Calculated properties

At the revTPSS level, InGa2SbAs2 [P3m1] shows a density of states within about 0.4 eV of the Fermi level of 0.035 states/eV per atom.